DFT results

Calculations on the band of the antisymmetric Si-C stretch of CH3 bonded to Si (mixed with the rock of CH3 bonded to Si; skeletal bend at Si bonded to two C, N and O; one mode per cell) at the reacting site before the step O-H* + O-SiMe2(NMe2)* → (O)2SiMe2* + HNMe2 (earlier: SiMe2(NMe2)2 binds at O-H and loses NMe2 as HNMe2) on amorphous SiO2 with 4.1 OH per nm² (1.5 nm² cell) with PBEsol (remark: not checked against measurements; one small patch, and a learned potential made the glass) yield an IR intensity per cell with the field normal to the surface of 0.0 km/mol. With rev-vdW-DF2, we obtain for the band of the C-C stretch of CH3 bonded to C (mixed with the rock of CH3 bonded to N; rock of CH3 bonded to C; one mode per cell) at the reacting site after the step Si-H* + Hf(NEtMe)4 → Si-NEtMe* + HfH(NEtMe)3 on Si(100)-(2×1), with one H on each dimer atom (1.2 nm² cell) (remark: not checked against measurements; the product may have lower forms) an IR intensity per cell with the field normal to the surface of 13 km/mol.